DFT results

With DFT (r2SCAN), we obtain for WZnCa2O6 in C2/m a shear modulus G of 62.3 GPa, a tensile modulus of 165 GPa, a Poisson's ratio ν of 0.32, a ρ of 6.02 g/cm^3, a bulk modulus of elasticity of 153 GPa and a universal anisotropy factor AU of 0.31.

Calculations on SnInIr2Sr in P4/nmm with DFT (r2SCAN) yield a shear modulus G of 36.6 GPa, a tensile modulus of 99.1 GPa, a Poisson's ratio ν of 0.35, a ρ of 10.6 g/cm^3, a bulk modulus of elasticity of 111 GPa and a universal anisotropy factor AU of 0.16.

With DFT (r2SCAN), we obtain for BiSrO3 in R3 a shear modulus G of 36.3 GPa, a tensile modulus of 96.6 GPa, a Poisson's ratio ν of 0.33, a ρ of 6.97 g/cm^3, a bulk modulus of elasticity of 90.3 GPa and a universal anisotropy factor AU of 0.39.

Calculations on Al5Co2Zr3 in P4/mbm with DFT (r2SCAN) yield a shear modulus G of 90.4 GPa, a tensile modulus of 222 GPa, a Poisson's ratio ν of 0.23, a ρ of 5.41 g/cm^3, a bulk modulus of elasticity of 136 GPa and a universal anisotropy factor AU of 0.16.

With DFT (r2SCAN), we obtain for LaMoN2 in P4/mmm a shear modulus G of 119 GPa, a tensile modulus of 296 GPa, a Poisson's ratio ν of 0.24, a ρ of 7.58 g/cm^3, a bulk modulus of elasticity of 170 GPa and a universal anisotropy factor AU of 0.92.

Calculations on BaIr4In6 in I-42m with DFT (r2SCAN) yield a shear modulus G of 32.6 GPa, a tensile modulus of 89.0 GPa, a Poisson's ratio ν of 0.37, a ρ of 10.7 g/cm^3, a bulk modulus of elasticity of 110 GPa and a universal anisotropy factor AU of 0.14.

With DFT (r2SCAN), we obtain for Zn3Rh4Ti in I4/mmm a shear modulus G of 82.3 GPa, a tensile modulus of 217 GPa, a Poisson's ratio ν of 0.32, a ρ of 10.1 g/cm^3, a bulk modulus of elasticity of 204 GPa and a universal anisotropy factor AU of 0.24.

Calculations on Y7LuO12 in I212121 with DFT (r2SCAN) yield a shear modulus G of 67.1 GPa, a tensile modulus of 175 GPa, a Poisson's ratio ν of 0.31, a ρ of 5.55 g/cm^3, a bulk modulus of elasticity of 151 GPa and a universal anisotropy factor AU of 0.10.

With DFT (r2SCAN), we obtain for SrSiF in R-3m a shear modulus G of 41.8 GPa, a tensile modulus of 103 GPa, a Poisson's ratio ν of 0.24, a ρ of 3.71 g/cm^3, a bulk modulus of elasticity of 64.6 GPa and a universal anisotropy factor AU of 0.25.

With DFT (r2SCAN), we obtain for Ca6FeN5 in P63/mcm a shear modulus G of 38.4 GPa, a tensile modulus of 99.8 GPa, a Poisson's ratio ν of 0.30, a ρ of 2.99 g/cm^3, a bulk modulus of elasticity of 82.9 GPa and a universal anisotropy factor AU of 0.59.

With DFT (r2SCAN), we obtain for InCu2Sr in R-3m a shear modulus G of 23.8 GPa, a tensile modulus of 61.9 GPa, a Poisson's ratio ν of 0.30, a ρ of 5.91 g/cm^3, a bulk modulus of elasticity of 48.6 GPa and a universal anisotropy factor AU of 1.7.

Calculations on EuRbO2 in R-3m with DFT (r2SCAN) yield a shear modulus G of 42.9 GPa, a tensile modulus of 109 GPa, a Poisson's ratio ν of 0.27, a ρ of 6.22 g/cm^3, a bulk modulus of elasticity of 77.2 GPa and a universal anisotropy factor AU of 0.66.

Calculations on Bi4Ti3O12 (bismuth titanate) in Pc with DFT (r2SCAN) yield a shear modulus G of 53.5 GPa, a tensile modulus of 132 GPa, a Poisson's ratio ν of 0.24, a ρ of 7.94 g/cm^3, a bulk modulus of elasticity of 82.8 GPa and a universal anisotropy factor AU of 0.69. Experimentally, Bi4Ti3O12 (phase not stated) has a density of 7.85 g/cm³ (298 K, orthorhombic crystals).

With DFT (r2SCAN), we obtain for Ba3Sr2Ga2 in C2/m a shear modulus G of 8.3 GPa, a tensile modulus of 20.9 GPa, a Poisson's ratio ν of 0.27, a ρ of 3.85 g/cm^3, a bulk modulus of elasticity of 14.9 GPa and a universal anisotropy factor AU of 0.61.

Calculations on Y2RhIr3Si4 in P-4m2 with DFT (r2SCAN) yield a shear modulus G of 111 GPa, a tensile modulus of 276 GPa, a Poisson's ratio ν of 0.25, a ρ of 9.85 g/cm^3, a bulk modulus of elasticity of 181 GPa and a universal anisotropy factor AU of 0.16.

With DFT (r2SCAN), we obtain for InPtU in P-62m a shear modulus G of 42.7 GPa, a tensile modulus of 114 GPa, a Poisson's ratio ν of 0.33, a ρ of 13.6 g/cm^3, a bulk modulus of elasticity of 109 GPa and a universal anisotropy factor AU of 0.70.

With DFT (r2SCAN), we obtain for Ca2Nb2O7 (calcium pyroniobate) in C2/m a shear modulus G of 30.4 GPa, a tensile modulus of 82.1 GPa, a Poisson's ratio ν of 0.35, a ρ of 3.57 g/cm^3, a bulk modulus of elasticity of 87.2 GPa and a universal anisotropy factor AU of 1.6. When Ca2Nb2O7 (phase not stated) is measured, the density is 4.496 g/cm³ (from XRD lattice parameters).

With r2SCAN+U, we obtain for FeCaTeO6 in P-31c a shear modulus G of 50.5 GPa, a tensile modulus of 131 GPa, a Poisson's ratio ν of 0.30, a ρ of 4.65 g/cm^3, a bulk modulus of elasticity of 98.3 GPa and a universal anisotropy factor AU of 0.81.

With r2SCAN+U, we obtain for Cr2NbV3P6O24 in P1 a shear modulus G of 54.6 GPa, a tensile modulus of 144 GPa, a Poisson's ratio ν of 0.32, a ρ of 3.40 g/cm^3, a bulk modulus of elasticity of 133 GPa and a universal anisotropy factor AU of 0.18.

With DFT (r2SCAN), we obtain for BaGeF6 in R-3 a shear modulus G of 27.8 GPa, a tensile modulus of 69.1 GPa, a Poisson's ratio ν of 0.24, a ρ of 4.93 g/cm^3, a bulk modulus of elasticity of 43.9 GPa and a universal anisotropy factor AU of 0.64. When BaGeF6 (R-3m) is measured, the density is 4.56 g/cm³.

Calculations on ordered ScHf0.5Zr1.5N3 in C2/m with DFT (r2SCAN) yield a shear modulus G of 176 GPa, a tensile modulus of 427 GPa, a Poisson's ratio ν of 0.21, a ρ of 7.39 g/cm^3, a bulk modulus of elasticity of 250 GPa and a universal anisotropy factor AU of 0.07.

Calculations on Ca4K2Si8O21 in P-1 with DFT (r2SCAN) yield a shear modulus G of 41.3 GPa, a tensile modulus of 104 GPa, a Poisson's ratio ν of 0.26, a ρ of 2.76 g/cm^3, a bulk modulus of elasticity of 71.2 GPa and a universal anisotropy factor AU of 0.25.

Calculations on Mg6CuAg in I4/mmm with DFT (r2SCAN) yield a shear modulus G of 25.6 GPa, a tensile modulus of 65.3 GPa, a Poisson's ratio ν of 0.28, a ρ of 3.38 g/cm^3, a bulk modulus of elasticity of 47.0 GPa and a universal anisotropy factor AU of 5.3.

With r2SCAN+rVV10, we obtain for Ge2S5 in P-1 a shear modulus G of 7.7 GPa, a tensile modulus of 19.1 GPa, a Poisson's ratio ν of 0.23, a ρ of 2.91 g/cm^3, a bulk modulus of elasticity of 11.2 GPa and a universal anisotropy factor AU of 1.9.

With DFT (r2SCAN), we obtain for Zn2Au5Ba5 in C2/m a shear modulus G of 11.2 GPa, a tensile modulus of 30.2 GPa, a Poisson's ratio ν of 0.34, a ρ of 8.05 g/cm^3, a bulk modulus of elasticity of 31.8 GPa and a universal anisotropy factor AU of 0.73.

With DFT (r2SCAN), we obtain for SnAlAgS4 in Imma a shear modulus G of 30.2 GPa, a tensile modulus of 80.3 GPa, a Poisson's ratio ν of 0.33, a ρ of 4.39 g/cm^3, a bulk modulus of elasticity of 78.4 GPa and a universal anisotropy factor AU of 1.3.

With r2SCAN+rVV10, we obtain for C5H4N2O5Pb in P21/c a shear modulus G of 12.8 GPa, a tensile modulus of 32.8 GPa, a Poisson's ratio ν of 0.28, a ρ of 3.50 g/cm^3, a bulk modulus of elasticity of 20.5 GPa and a universal anisotropy factor AU of 2.6.

With DFT (r2SCAN), we obtain for Zn9Hf2Ca in R-3m a shear modulus G of 57.4 GPa, a tensile modulus of 144 GPa, a Poisson's ratio ν of 0.25, a ρ of 8.30 g/cm^3, a bulk modulus of elasticity of 96.8 GPa and a universal anisotropy factor AU of 0.02.

Calculations on UCaBa2O6 in P21/c with DFT (r2SCAN) yield a shear modulus G of 45.3 GPa, a tensile modulus of 119 GPa, a Poisson's ratio ν of 0.31, a ρ of 6.58 g/cm^3, a bulk modulus of elasticity of 103 GPa and a universal anisotropy factor AU of 0.08.

With DFT (r2SCAN), we obtain for IrRuSi2 in Cm a shear modulus G of 116 GPa, a tensile modulus of 303 GPa, a Poisson's ratio ν of 0.31, a ρ of 11.2 g/cm^3, a bulk modulus of elasticity of 258 GPa and a universal anisotropy factor AU of 0.61.

With DFT (r2SCAN), we obtain for Ru2Bi4O11 in P-1 a shear modulus G of 50.1 GPa, a tensile modulus of 130 GPa, a Poisson's ratio ν of 0.30, a ρ of 8.56 g/cm^3, a bulk modulus of elasticity of 101 GPa and a universal anisotropy factor AU of 1.6.

Calculations on AuSr2N in R-3m with DFT (r2SCAN) yield a shear modulus G of 26.1 GPa, a tensile modulus of 66.4 GPa, a Poisson's ratio ν of 0.27, a ρ of 6.62 g/cm^3, a bulk modulus of elasticity of 48.1 GPa and a universal anisotropy factor AU of 0.49.